DFT results

diamond (carbon), W_C defect, charge +1, spin 1/2, about D2d symmetry, nucleus: C with 4 C at 1.54 to 1.56 Å, 2.96 Å from the atom with the most spin, mean of 8 alike; PBEsol on HSE06 geometries; A_iso(¹³C) 1.43 MHz; axial component b of the carbon-13 hyperfine tensor (A∥ = a + 2b) 0.70 MHz; atomic spin population (Voronoi partitioning) 0.004 electrons
4H-silicon carbide, nearest-neighbor C_Si–F_C pair, 4H polytype, charge +2, spin 1/2, on the hexagonal site of Si and the quasi-cubic site of C, about Cs symmetry, nucleus: C with 3 C at 1.56 to 1.57 Å, part of the defect and with the most spin; DD-PBE0 on HSE06 geometries; A_iso(¹³C) 85.8 MHz; axial component b of the carbon-13 hyperfine tensor (A∥ = a + 2b) 54.6 MHz; atomic spin population (Voronoi partitioning) 0.516 electrons
monoclinic hafnium oxide [P2₁/c, No. 14], nearest-neighbor C_O–Ca_Hf pair, charge 0, spin 1, on the O site with 3 Hf at a mean 2.08 Å, about C1 symmetry, nucleus: C with 1 O at 1.33 Å, 3 Hf at 2.34 to 2.75 Å and 1 Ca at 2.42 Å, part of the defect and with the most spin; PBEsol on HSE06 geometries; A_iso(¹³C) 51.7 MHz; axial component b of the carbon-13 hyperfine tensor (A∥ = a + 2b) -28.3 MHz; atomic spin population (Voronoi partitioning) 1.146 electrons
BN [F-43m], C on B's site next to Si on B's site, charge +1, spin 1/2, about Cs symmetry, nucleus: C with 3 N at 1.45 Å, part of the defect and with the most spin; PBEsol on HSE06 geometries (remark: this charge is never the stable one); A_iso(¹³C) 118 MHz; axial component b of the carbon-13 hyperfine tensor (A∥ = a + 2b) 68.0 MHz; atomic spin population (Voronoi partitioning) 0.520 electrons
α-alumina, nearest-neighbor C_Al–Zr_Al pair, charge -1, spin 1/2, about C1 symmetry, nucleus: C with 1 O at 1.28 Å and 1 Zr at 2.24 Å, part of the defect and with the most spin; HSE06 (remark: this charge is never the stable one); A_iso(¹³C) 189 MHz; axial component b of the carbon-13 hyperfine tensor (A∥ = a + 2b) 79.7 MHz; atomic spin population (Voronoi partitioning) 0.689 electrons; spin-up minus spin-down s occupation in the atom's PAW sphere 0.038 electrons; atomic p spin population ρp (PAW sphere) 0.394 electrons
β-silicon nitride, nearest-neighbor C_N–Si_N pair, charge -1, spin 1/2, on the N site with 3 Si at a mean 1.73 Å and the N site with 3 Si at a mean 1.73 Å, about C1 symmetry, nucleus: C with 4 Si at 1.82 to 1.95 Å, part of the defect, 3.37 Å from the atom with the most spin; HSE06 (remark: this charge is never the stable one); A_iso(¹³C) 79.1 MHz; axial component b of the carbon-13 hyperfine tensor (A∥ = a + 2b) 6.15 MHz; atomic spin population (Voronoi partitioning) 0.084 electrons; spin-up minus spin-down s occupation in the atom's PAW sphere 0.011 electrons; atomic p spin population ρp (PAW sphere) 0.032 electrons